Ti4Ir2Si3Ge [Cm] by r²SCAN → theoretical density 8.215 g/cm^3, average nearest-neighbor distance ⟨d_NN⟩ 2.460 Å, lattice parameter along the a axis 12.29 Å, lattice parameter b 7.840 Å, lattice constant c 8.692 Å, β (conventional cell) 135.0 degrees